Simulation summary

compound	case	theory	remark	result
dissociation of FeF2(CO)2 into FeF(CO)2 and F in the gas phase	-	ωB97M-V//ωB97X-D3(BJ)	not checked against measurements; a ground state's spin is unsure	dissociation energy at 0 K 4.70 eV
RP-structured Sr4Ti3O10	(001) film clamped to the lattice of SrRuO3, space group Cmce, the ideal Ruddlesden-Popper cell's axes a ≤ b, single domain at 0 K and fixed strain	DFT (LDA)	the same calculation in r2SCAN+rVV10 missed its lab check; functionals disagree on whether it's polar; its symmetry isn't settled	minimum principal static relative permittivity 34.2; second-largest eigenvalue of the total (electronic + ionic) dielectric tensor 330; ε_static (largest eigenvalue) 361